Calculated properties

With HSE06, we obtain for CuKO [Cmcm] a calculated least direct gap of 2.56 eV, a density of 2.98 g/cm³ and an energy above competing phases of 17 meV/atom. In experiments on CuKO (KAgO type, I-4m2), the density is 3.32 g/cm³ (X-ray density).
Calculations on TaOI2 [C2/m] with HSE06 yield a calculated least direct gap of 1.86 eV.
Calculations on Ga2MgS2Se2 [R-3m] with HSE06 yield a calculated least direct gap of 1.03 eV.
Calculations on TlBC4N4 [I41/a] with HSE06 yield a calculated least direct gap of 6.26 eV.
With HSE06, we obtain for CuGaGe2P4 [I-4] a calculated least direct gap of 1.61 eV, a density of 4.29 g/cm³ and an energy above competing phases of -14 meV/atom.
With HSE06, we obtain for As6Mg7Sr2 [P-3m1] a calculated least direct gap of 2.04 eV.
Calculations on ScTeCl [Pmmn] with r2SCAN+rVV10 yield a calculated least direct gap of 0.88 eV.
Calculations on ordered Cs0.5Rb0.5N3 [P4/nbm] with HSE06 yield a calculated least direct gap of 5.33 eV and a calculated band gap with spin-orbit coupling of 5.33 eV.
With HSE06, we obtain for Li4Na5S12Ta3 [I-42m] a calculated least direct gap of 3.88 eV and a density of 2.96 g/cm³.
Calculations on InMg2O6Sb [R3] with HSE06 yield a calculated least direct gap of 4.17 eV.
Calculations on LiMg4Sb2As [R-3m] with r2SCAN yield a calculated least direct gap of 1.62 eV.
Calculations on CaIS2Sb [C2/m] with HSE06 yield a calculated least direct gap of 1.98 eV.